{"compound": "Ba7Sr2", "space_group": "P-62m", "method": "r2SCAN meta-GGA", "ħω_p [eV]": 1.37, "Fermi velocity v_F (rms) [×10⁵ m/s]": 2.09, "resistivity–mean free path product (ρλ) [×10⁻¹⁶ Ω m²]": 58.9, "plasma frequency along the direction where it is lowest [eV]": 1.06, "max. plasma freq. [eV]": 1.85, "product of bulk resistivity and mean free path (ρ_0λ) along the optimal axis [×10⁻¹⁶ Ω m²]": 32.7}
{"compound": "Zr3Ir5", "space_group": "No. 65", "system": "193Ir nuclear gamma resonance (NGR) spectrum", "method": "r2SCAN meta-GGA", "average Mössbauer isomer shift (IS) referenced to iridium metal [mm/s]": 0.67}
{"compound": "Pt4AuIn", "space_group": "No. 11", "method": "r2SCAN meta-GGA", "average Pt Bader charge [e]": -0.24, "average Au Bader charge [e]": -0.15, "average In Bader charge [e]": 1.12}
{"compound": "Au3GaBi2", "space_group": "Imm2", "method": "r2SCAN meta-GGA", "enthalpy of formation [eV per atom]": -0.02}
{"compound": "RbSr2BiO5", "space_group": "Immm", "method": "r2SCAN meta-GGA", "energy spacing of the two uppermost valence bands [eV]": 0.18}
{"compound": "Pt2B", "space_group": "No. 14", "method": "r2SCAN meta-GGA", "ħω_p [eV]": 5.81, "Fermi velocity v_F (rms) [×10⁵ m/s]": 8.06, "resistivity–mean free path product (ρλ) [×10⁻¹⁶ Ω m²]": 12.5, "plasma frequency along the direction where it is lowest [eV]": 5.43, "max. plasma freq. [eV]": 6.11, "product of bulk resistivity and mean free path (ρ_0λ) along the optimal axis [×10⁻¹⁶ Ω m²]": 11.8}
{"compound": "SrLa2PuAs4", "space_group": "No. 10", "method": "r2SCAN+rVV10", "DOS at the Fermi level (SOC included) [per eV per atom]": 0.27}
{"compound": "Rb3Ca2US6", "space_group": "No. 12", "method": "r2SCAN+rVV10 shifted to the HSE06 gap", "refractive index at 589 nm normal to the ab plane": 2.08, "index of refraction along b at a wavelength of 589 nm": 2.15, "refractive index at 589 nm for light polarized along a": 2.15}